DFT results

the reaction BH* → B* + H* on Ru(10-15) by RPBE//rev-vdW-DF2 -> transition-state energy relative to the adsorbed reactant 0.18 eV